| Compound | Case | Method | Remark | Solution energy (corundum and H$_2$O consumed, monoclinic HfO$_2$ formed) [eV per Al] |
|---|---|---|---|---|
| freestanding ($\bar{1}$11)-oriented monoclinic HfO$_2$ (P21/c) thin film with a thickness of 6 cation layers | with 2 H2O taken up on each face, doped with 1 Al for Hf and 1 interstitial H per 44 Å² cell, dopants in the middle layers | PBEsol on r2SCAN+rVV10 geometries | not checked against measurements | 1.015 |